Computed values

Calculations on thermal ALD of RuAl on Al-terminated RuAl(100) using RuCl4, Al(CH3)2Cl and H2 in sequence (doses: 10 Pa for 2 s then 100 Pa for 10 s then 100 Pa for 10 s, with 5 s purges) with a mean-field microkinetic model on optB88-vdW//rev-vdW-DF2 (worse than guessing on published processes) (remark: this model missed its lab check; growth from the precursor alone may be false; saturation is unsure, as dense layers rebuild the surface; unlimited, CVD-like growth from an endless supply of gas, off the film's composition, with solid C favoured; the amount may depend on the film's assumed reach) yield a net per-cycle Al growth at 400 °C of 12 atoms/nm² and a net per-cycle Ru growth at 400 °C of 6.2 atoms/nm².